Calculated properties

DFT (r2SCAN) predicts that interstitial F in WC (P-6m2) (most stable site, F next to 3 W and 6 C) has a minimum F-W distance of 1.90 Å, a minimum F-C distance of 2.30 Å and a separation of the fluorine atom from the closest ideal F-neighboring tungsten lattice site of 1.68 Å.